Simulation summary

DFT-PBE run on NaLuSSe (I4_1md, no. 109) (remark: without LO-TO splitting) finished: highest-frequency Γ mode without LO–TO splitting = 252 cm^-1
DFT-PBE run on TaSiC2 (P63mc) finished: unit-cell edge length a = 3.216 Å, c-axis length = 11.14 Å, ρ = 7.758 g/cm³, mean NN distance = 1.972 Å
DFT (LDA) run on TlBi2 (P6/mmm) finished: single-crystal elastic constant C13 = 20.84 GPa, single-crystal elastic constant C33 = 98.07 GPa, single-crystal elastic constant C44 = 11.48 GPa, polycrystalline Poisson's ratio ν (Hill average) = 0.385, longitudinal acoustic velocity (polycrystalline average) = 2.428 km s⁻¹, vt (polycrystal) = 1.050 km s⁻¹
MACE-MPA-0 (machine-learned potential) run on SnCdO3 (R32, no. 155) finished: G_VRH = 47.27 GPa, VRH Young's modulus = 127.3 GPa, single-crystal elastic constant C11 = 225.1 GPa, single-crystal elastic constant C12 = 132.7 GPa, single-crystal elastic constant C13 = 90.06 GPa, single-crystal elastic constant C33 = 186.3 GPa
optB88-vdW run on Zn6SeTe5 (P3m1) finished: harmonic average of the effective mass of holes over crystal directions = 0.217 m_0
DFT-PBE run on Hf3Se4Te2 (C2/m, no. 12), at p = 1.5 GPa finished: unit-cell edge length a = 6.584 Å, cell length b = 11.40 Å, c-axis length = 6.523 Å, ρ = 7.507 g/cm³, mean NN distance = 2.715 Å, mean distance d_avg of the 6 nearest atoms from the Hf site = 2.747 Å
PET-OMat-S+D3(BJ) (machine-learned potential) run on GaInSb2 (P3m1, no. 156), +2% (0001) biaxial strain, out-of-plane dimension fixed finished: min. optical phonon freq. at Γ (imag. as negative) = 29.68 cm^-1
optB88-vdW run on GaB5N3As3 (P3m1, no. 156), at p = 4.5 GPa finished: calculated bandgap energy = 0.00 eV